compound & space group & case & theory & remark & result \\
\hline
monoclinic Ga$_2$O$_3$ & - & potassium-on-gallium substitution, Ga site surrounded by 6 O atoms averaging 2.00 Å away, m$_{tot}$(q = 0) = 0 μB, m$_{tot}$(q = -1) = 1 μB & DD-r2SCAN & a lower electronic state was found; one charge is never the lowest (negative U); one vibration describes it poorly; from an extrapolated curve; such barriers missed their lab check, and real ones can be far lower & classical electron capture barrier at charge 0 from the configuration coordinate diagram 0.12 eV; activation barrier for capture of an electron at charge 0, Marcus model 0.01 eV \\
zinc-blende GeSi & - & interstitial hydrogen paired with a silicon monovacancy, atomically ordered alloy, net magnetization 0 μB/cell (q = +1), 1 μB/cell (q = 0) & DFT-HSE06 & from an extrapolated curve; such barriers missed their lab check, and real ones can be far lower & classical electron capture barrier at charge +1 from the configuration coordinate diagram 1.41 eV \\
indium gallium zinc oxide (InGaZnO$_4$) & #10 & zinc monovacancy paired with an aluminum-on-gallium substitution, ordered cation arrangement, net magnetization 1 μB (q = +1), 0 μB (q = 0) & DFT-r2SCAN & one charge is never the lowest (negative U); the spin is unsure; from an extrapolated curve; such barriers missed their lab check, and real ones can be far lower & classical electron capture barrier at charge +1 from the configuration coordinate diagram 0.01 eV; activation barrier for capture of an electron at charge +1, Marcus model 0.06 eV; classical hole capture barrier at charge 0 from the configuration coordinate diagram 0.07 eV; E$_b$ (Marcus), hole capture, q = 0 0.11 eV \\
hafnium zirconium oxide (HfZrO$_4$) & #7 & chromium-on-hafnium substitution, μ$_{tot}$(q = 0) = 2 μB, μ$_{tot}$(q = -1) = 3 μB & HISS & such barriers missed their lab check, and real ones can be far lower & classical electron capture barrier at charge 0 from the configuration coordinate diagram 1.68 eV; activation barrier for capture of an electron at charge 0, Marcus model 2.00 eV \\
HfO2 & Pca21 & interstitial O, net spin 1 μB at charge -1 and 0 μB at charge -2 & DFT-HSE06 & one charge is never the lowest (negative U); such barriers missed their lab check, and real ones can be far lower & classical electron capture barrier at charge -1 from the configuration coordinate diagram 0.73 eV; activation barrier for capture of an electron at charge -1, Marcus model 1.01 eV; E$_b$ (Marcus), hole capture, q = -2 0.01 eV \\
rutile GeO$_2$ & #136 & yttrium-on-germanium substitution, μ$_{tot}$(q = +1) = 2 μB, μ$_{tot}$(q = 0) = 1 μB & DFT-HSE06 & the carrier changes its orbital on the way; from an extrapolated curve; such barriers missed their lab check, and real ones can be far lower & classical electron capture barrier at charge +1 from the configuration coordinate diagram 1.04 eV; activation barrier for capture of an electron at charge +1, Marcus model 1.36 eV; classical hole capture barrier at charge 0 from the configuration coordinate diagram 0.23 eV; E$_b$ (Marcus), hole capture, q = 0 0.23 eV \\
wurtzite GaN & - & boron-on-gallium substitution paired with an arsenic-on-nitrogen substitution, μ$_{tot}$(q = +1) = 1 μB, μ$_{tot}$(q = 0) = 0 μB & DD-r2SCAN & such barriers missed their lab check, and real ones can be far lower & classical electron capture barrier at charge +1 from the configuration coordinate diagram 1.40 eV; activation barrier for capture of an electron at charge +1, Marcus model 1.75 eV; E$_b$ (Marcus), hole capture, q = 0 0.01 eV \\
wurtzite AlN & P63mc & Y on Al's site, net spin 1 μB at charge +1 and 0 μB at charge 0 & HISS & such barriers missed their lab check, and real ones can be far lower & classical hole capture barrier at charge 0 from the configuration coordinate diagram 0.04 eV; E$_b$ (Marcus), hole capture, q = 0 0.05 eV \\
baddeleyite (O$_2$Zr) & - & chlorine-on-oxygen substitution, O site surrounded by 3 Zr atoms averaging 2.09 Å away, m$_{tot}$(q = +1) = 0 μB, m$_{tot}$(q = 0) = 1 μB & DFT-r2SCAN & from an extrapolated curve; such barriers missed their lab check, and real ones can be far lower & classical electron capture barrier at charge +1 from the configuration coordinate diagram 0.08 eV; activation barrier for capture of an electron at charge +1, Marcus model 0.09 eV \\
β-N$_4$Si$_3$ & - & germanium-on-silicon substitution paired with a carbon-on-silicon substitution, spin magnetic moments of 0 and 1 μB in charge states 0 and -1, respectively, metastable in charge state 0 & DFT-r2SCAN & such barriers missed their lab check, and real ones can be far lower & classical hole capture barrier at charge -1 from the configuration coordinate diagram 2.44 eV \\
bixbyite In$_2$O$_3$ & - & silver-on-indium substitution, at the In site with 6 O neighbors (average distance 2.19 Å), spin moment 1 μB in the +1 charge state and 0 μB in the 0 charge state, with the +1 charge state in a metastable structure & DD-r2SCAN & the host also self-traps holes; such barriers missed their lab check, and real ones can be far lower & classical hole capture barrier at charge 0 from the configuration coordinate diagram 0.08 eV; E$_b$ (Marcus), hole capture, q = 0 0.04 eV \\
θ-Al$_2$O$_3$ & #12 & aluminum monovacancy, Al site surrounded by 4 O atoms averaging 1.77 Å away, m$_{tot}$(q = 0) = 3 μB, m$_{tot}$(q = -1) = 2 μB & DFT-HSE06 & the spin is unsure; from an extrapolated curve; such barriers missed their lab check, and real ones can be far lower & classical hole capture barrier at charge -1 from the configuration coordinate diagram 0.00 eV; E$_b$ (Marcus), hole capture, q = -1 0.01 eV \\
3C-CSi & #216 & gold-on-silicon substitution, μ$_{tot}$(q = +1) = 2 μB, μ$_{tot}$(q = 0) = 3 μB & DFT-r2SCAN & such barriers missed their lab check, and real ones can be far lower & classical electron capture barrier at charge +1 from the configuration coordinate diagram 1.28 eV; activation barrier for capture of an electron at charge +1, Marcus model 1.85 eV; E$_b$ (Marcus), hole capture, q = 0 0.03 eV \\
diamond cubic Si & #227 & interstitial oxygen paired with interstitial fluorine, μ$_{tot}$(q = +1) = 0 μB, μ$_{tot}$(q = 0) = 1 μB & DD-r2SCAN & one charge is never the lowest (negative U); such barriers missed their lab check, and real ones can be far lower & classical hole capture barrier at charge 0 from the configuration coordinate diagram 0.28 eV \\
wurtzite OZn & #186 & oxygen monovacancy paired with an indium-on-zinc substitution, spin magnetic moments of 0 and 1 μB in charge states +3 and +2, respectively, metastable in charge state +2 & HISS & one charge is never the lowest (negative U); the pair isn't bound at some charges; one vibration describes it poorly; such barriers missed their lab check, and real ones can be far lower & classical hole capture barrier at charge +2 from the configuration coordinate diagram 0.00 eV \\
h-BN & P63/mmc & vacancy of B, net spin 1 μB at charge -2 and 0 μB at charge -3, in a metastable form at charge -3 & DFT-HSE06 & an unsure charge correction; such barriers missed their lab check, and real ones can be far lower & classical electron capture barrier at charge -2 from the configuration coordinate diagram 0.00 eV; activation barrier for capture of an electron at charge -2, Marcus model 0.00 eV \\
low quartz (O$_2$Si) & - & interstitial lithium paired with a magnesium-on-silicon substitution, spin magnetic moments of 1 and 2 μB in charge states +2 and +1, respectively, metastable in charge state +1 & DFT-r2SCAN & it has rearranged away from the named sites; the same atoms are lower as another defect; a lower electronic state was found; one vibration describes it poorly; one charge would lose its carrier to a band; such barriers missed their lab check, and real ones can be far lower & classical hole capture barrier at charge +1 from the configuration coordinate diagram 1.02 eV \\
rutile TiO2 & P42/mnm & Ru on Ti's site, net spin 3 μB at charge +1 and 2 μB at charge 0, in a metastable form at charge +1 & HISS & depends on the cell's size; the host also self-traps holes; such barriers missed their lab check, and real ones can be far lower & classical hole capture barrier at charge 0 from the configuration coordinate diagram 0.26 eV; E$_b$ (Marcus), hole capture, q = 0 0.23 eV \\
cubic SeZn & - & arsenic-on-selenium substitution, μ$_{tot}$(q = +1) = 0 μB, μ$_{tot}$(q = 0) = 1 μB & DFT-r2SCAN & one vibration describes it poorly; one charge would lose its carrier to a band; such barriers missed their lab check, and real ones can be far lower & classical electron capture barrier at charge +1 from the configuration coordinate diagram 0.00 eV \\
3C-GaP & - & silver-on-gallium substitution, μ$_{tot}$(q = 0) = 2 μB, μ$_{tot}$(q = -1) = 1 μB & DFT-r2SCAN & the spin is unsure; from an extrapolated curve; such barriers missed their lab check, and real ones can be far lower & classical hole capture barrier at charge -1 from the configuration coordinate diagram 0.19 eV \\
hexagonal La2O3 & P-3m1 & N on O's site, net spin 1 μB at charge 0 and 0 μB at charge -1 & DFT-r2SCAN & such barriers missed their lab check, and real ones can be far lower & classical electron capture barrier at charge 0 from the configuration coordinate diagram 0.99 eV; activation barrier for capture of an electron at charge 0, Marcus model 1.02 eV \\
zinc-blende GaAs & F-43m & Pd on Ga's site, net spin 2 μB at charge +1 and 3 μB at charge 0 & DD-r2SCAN & the spin is unsure; from an extrapolated curve; such barriers missed their lab check, and real ones can be far lower & classical hole capture barrier at charge 0 from the configuration coordinate diagram 0.03 eV \\
cubic SZn & - & interstitial hydrogen, μ$_{tot}$(q = +1) = 0 μB, μ$_{tot}$(q = 0) = 1 μB & DD-r2SCAN & a lower electronic state was found; one charge is never the lowest (negative U); one vibration describes it poorly; from an extrapolated curve; such barriers missed their lab check, and real ones can be far lower & classical electron capture barrier at charge +1 from the configuration coordinate diagram 0.07 eV \\
zinc-blende AlAs & F-43m & vacancy of Al, net spin 1 μB at charge -2 and 0 μB at charge -3 & HISS & such barriers missed their lab check, and real ones can be far lower & classical electron capture barrier at charge -2 from the configuration coordinate diagram 0.08 eV; activation barrier for capture of an electron at charge -2, Marcus model 0.09 eV; E$_b$ (Marcus), hole capture, q = -3 1.06 eV \\